Simulation summary

Crystal, Symmetry, Functional, Result
BaMg2P2, P-3m1, r2SCAN+rVV10, V/N 24.9 A^3/atom
Zr6CN2, "C2/m, #12", DFT (r2SCAN), ρ 6.47 g/cc; energy relative to competing phases 46 meV atom⁻¹; atomization energy per atom 6.83 eV atom⁻¹; density of states at the Fermi level 0.48 per eV per atom